First-principles data

Calculations on near-interface V_N, SiO2 on the polar faces of GaN (5.9 Å into the GaN from interface 2, the N face, (000-1), of GaN against SiO2, at a site bonded to 4 Ga) with HISS (remark: one site in one model; shallow levels aren't counted) yield a stable charge state q at EF = EV (GaN) of 3 e and a stable charge q at the GaN conduction-band edge Fermi level position of -1 e.